{"formula": "wolframite-type MoNiO4", "xc": "DFT (r2SCAN)", "cell volume per atom [Å^3/atom]": 10.5}
{"formula": "Ag2Ni5Sb", "sg": "I4/mmm, tetragonal", "xc": "MACE-MPA-0 (machine-learned potential)", "lowest ω_opt(Γ) (< 0 if imaginary) [cm^-1]": 85.38}
{"formula": "Al4CuPt2", "sg": "I4/mmm, tetragonal", "case": "on the lattice of Co2CuAl4", "xc": "DFT (PBEsol)", "remark": "doubtful", "stiffness matrix element C11 [GPa]": 303.6, "stiffness matrix element C12 [GPa]": 156.6}
{"formula": "C10H10Br6IN2P", "sg": "C2/m, monoclinic", "xc": "HSE06+D3(BJ)", "electron effective mass m* [m0]": 0.78}